Simulation summary

With hybrid DFT (HSE06), we obtain for Co_Zn in inverse spinel dizinc stannate (P4122, tetragonal) (on the 4a site with 6 O neighbours at a mean 2.13 Å) (remark: this charge state isn't settled) a distance from the Co atom to its nearest neighbour, O (charge +2) of 1.88 Å, a displacement of the Co atom from the lattice site (charge +2) of 0.11 Å, a distance from the Co atom to its nearest neighbour, O (charge +1) of 1.93 Å, a displacement of the Co atom from the lattice site (charge +1) of 0.12 Å, a distance from the Co atom to its nearest neighbour, O (charge 0) of 2.07 Å and a displacement of the Co atom from the lattice site (charge 0) of 0.05 Å.